Formula  Space group  Case  Method  Remark  Result
monoclinic zirconium dioxide  P2₁/c  scandium-fluorine pair (Sc_Zr–Fᵢ)  PBE0  Sc_Zr–F_i can rearrange into a lower defect; F_i can rearrange into a lower defect  binding energy (positive if they attract) (Sc_Zr(-1) + F_i(-1) → Sc_Zr–F_i(-2)) -0.08 eV
InGaZnO₄ (IGZO)  P2/m  fluorine-fluorine pair (F_O–F_O), modeled as an ordered alloy  r2SCAN  -  binding energy (positive if they attract) (F_O(+1) + F_O(+1) → F_O–F_O(+2)) -0.30 eV
HfSiO₄ (hafnium orthosilicate)  I4₁/amd  oxygen–silicon divacancy (Va_O–Va_Si)  HSE06  the host may rearrange around v_O–v_Si(-4); v_O–v_Si(-4) may not be converged; v_O–v_Si can rearrange into a lower defect; v_Si(-4) may not be converged; v_Si can rearrange into a lower defect  binding energy (positive if they attract) (v_O(0) + v_Si(-4) → v_O–v_Si(-4)) -0.43 eV
θ-aluminum oxide  C2/m  hafnium-vacancy pair (Hf_Al–Va_Al)  PBE0  v_Al(-3) may not be converged  binding energy (positive if they attract) (Hf_Al(+1) + v_Al(-3) → Hf_Al–v_Al(-2)) 1.65 eV
CuAu-I ordered InGaAs₂  -  beryllium-zinc pair (Be_Ga–Zn_Ga), modeled as an ordered alloy  r2SCAN  -  binding energy (positive if they attract) (Be_Ga(-1) + Zn_Ga(-1) → Be_Ga–Zn_Ga(-2)) -0.26 eV
anatase TiO2  I41/amd  N on O's site next to a vacancy of O  HSE06  N_O–v_O(+7) may not be converged; the host may rearrange around N_O(+7); N_O(+7) may not be converged; a level of N_O–v_O may be missing  binding energy (positive if they attract) (Fermi level at the host's own trapped hole's level) -2.19 eV
Si (silicon)  -  platinum-lithium pair (Pt_Si–Liᵢ)  HSE06  -  binding energy (positive if they attract) (Fermi level at the valence band's top) -0.08 eV; binding energy (positive if they attract) (Fermi level at mid-gap) 0.45 eV; binding energy (positive if they attract) (Fermi level at the conduction band's bottom) 0.99 eV; binding energy (positive if they attract) (between neutral defects) 1.02 eV
monoclinic hafnia  -  carbon-silicon pair (C_O–Si_Hf)  HSE06  C_O–Si_Hf(+6) has rearranged away from the named sites; C_O–Si_Hf(+6) may not be converged; the host may rearrange around C_O(+6); C_O(+6) may not be converged  binding energy (positive if they attract) (Fermi level at the host's own trapped hole's level) 2.03 eV
cubic Y2O3  Ia-3  Ca on Y's site next to N on O's site  PBE0  the host may rearrange around Ca_Y–N_O(+5); Ca_Y–N_O(+5) may not be converged; the host may rearrange around Ca_Y(+1)  binding energy (positive if they attract) (Ca_Y(+1) + N_O(+4) → Ca_Y–N_O(+5)) 1.27 eV
HfZrO₄ (HZO)  Pc  silicon-strontium pair (Si_Hf–Sr_Hf), modeled as an ordered alloy  HSE06  some electrons of Si_Hf(-2) may be the host's own  binding energy (positive if they attract) (Fermi level at the conduction band's bottom) -0.50 eV
alpha-quartz GeO2  P3121  N on O's site next to Si on Ge's site  r2SCAN  -  binding energy (positive if they attract) (N_O(+1) + Si_Ge(0) → N_O–Si_Ge(+1)) -0.12 eV; binding energy (positive if they attract) (N_O(0) + Si_Ge(0) → N_O–Si_Ge(0)) -0.29 eV; binding energy (positive if they attract) (N_O(-1) + Si_Ge(0) → N_O–Si_Ge(-1)) -0.42 eV
rutile SnO2  P42/mnm  vacancy of O next to a vacancy of Sn  HSE06  v_O–v_Sn can rearrange into a lower defect; v_Sn(-4) may not be converged; v_Sn can rearrange into a lower defect  binding energy (positive if they attract) (Fermi level at the conduction band's bottom) 3.99 eV